Calculated properties

BSb (F-43m, #216)
functional: GGA-PBE
ε(0): 12